[r2SCAN+rVV10] B8AsP(10-14) in R3m, No. 160 (remark: may be polar): surface energy per unit area = 2.45 J/m²
[r²SCAN] BaInNb2O6 in Fm-3m, (311) surface: surface energy per unit area = 0.82 J/m²
[r²SCAN] Ta2NbB2(1 1 0) in P4/mbm, No. 127: surface energy per unit area = 3.45 J/m²
[r2SCAN+rVV10] Cs4Ba3Bi(CO3)4SeF3(0 1 0) in Pm, No. 6: surface energy per unit area = 0.30 J/m²
[r2SCAN+U] NiPtCr2O6(10-14) in R3, No. 146 (remark: may be polar): surface energy per unit area = 1.85 J/m²
[r2SCAN+rVV10] TlBiTe2(10-14) in R-3m, No. 166: surface energy per unit area = 0.34 J/m²
[r2SCAN+rVV10] TaAu2(10-11) in P6/mmm, No. 191: surface energy per unit area = 2.06 J/m²
[r²SCAN] RbBa2GeO4F(3 0 1) in I4/mcm, No. 140: surface energy per unit area = 0.71 J/m²
[r²SCAN] strontianite (SrCO3), (2 0 1) facet: surface energy per unit area = 0.59 J/m²
[r²SCAN] CdAl3Sb4(1 0 3) in I-42m, No. 121: surface energy per unit area = 0.51 J/m²
[r²SCAN] Si2O(O2)3 in R-3m, (01-12) surface (remark: may be polar): surface energy per unit area = 0.75 J/m²
[r²SCAN] YScO3(21-30) in P6_3cm, No. 185: surface energy per unit area = 1.28 J/m²
[r²SCAN] SrCaNi2H6 in Fm-3m, (211) surface, no spin: surface energy per unit area = 0.82 J/m²
[r²SCAN] Na3BSe3(0 1 0) in C2/c, No. 15: surface energy per unit area = 0.29 J/m²
[r2SCAN+U] Tl2Ni2O7(1 1 0) in Imma, No. 74, spin polarisation off (remark: may be polar): surface energy per unit area = 1.20 J/m²
[r²SCAN] Sn5TeS4(0 4 1) in Cmc2_1, No. 36 (remark: may be polar): surface energy per unit area = 0.16 J/m²
[r²SCAN] Cs4Al2O4(O2) in P2/m, No. 10, (1 0 1) facet: surface energy per unit area = 0.57 J/m²
[r²SCAN] Ca6Sn2NH(2 2 1) in Fm-3m, No. 225 (remark: may be polar): surface energy per unit area = 0.90 J/m²
[r2SCAN+rVV10] Cs4Te2Se3S(0 1 0) in Pm, No. 6: surface energy per unit area = 0.42 J/m²
[r2SCAN+rVV10] BaBe8As2P4 in Immm, (107) surface: surface energy per unit area = 0.67 J/m²
[r²SCAN] InZrF5(2 0 1) in Cmce, No. 64: surface energy per unit area = 0.26 J/m²
[r²SCAN] Ni2CrWO8(1 1 -1) in P2, No. 3: surface energy per unit area = 0.75 J/m²
[r²SCAN] Tc2Os3C(20-21) in P6_3/mmc, No. 194: surface energy per unit area = 2.74 J/m²
[r2SCAN+rVV10] TiGeTe(0 0 1) in P4/nmm, No. 129: surface energy per unit area = 0.24 J/m²
[r2SCAN+D4] TiSe5(0 0 1) in Fmm2, No. 42: surface energy per unit area = 0.12 J/m²
[r²SCAN] ZnPd3O7(0001) in R-3, No. 148: surface energy per unit area = 0.27 J/m²
[r²SCAN] BaSn2Sb2(0001) in R-3m, No. 166: surface energy per unit area = 0.21 J/m²
[r²SCAN] Mg6TiO8(3 1 1) in Fm-3m, No. 225 (remark: may be polar): surface energy per unit area = 2.04 J/m²
[PBEsol] MoTe3O9(10-10) in P31c, No. 159: surface energy per unit area = 0.42 J/m²
[PBEsol] MgCu2Si2(1 0 2) in I4/mmm, No. 139: surface energy per unit area = 1.19 J/m²
[r2SCAN+rVV10] Hf(SeO3)2(0001) in P-3, No. 147: surface energy per unit area = 0.15 J/m²
[LDA] HgInPb3Bi in P-6, (21-31) surface: surface energy per unit area = 0.47 J/m²